According to vdW-DF-cx, ScTe₅ (Cmcm) has a net magnetic moment μ of 0.00 Bohr magnetons per atom. At the r2SCAN level, K₂W₂O₇ (P2₁/c) shows a net magnetic moment μ of 0.00 Bohr magnetons per atom.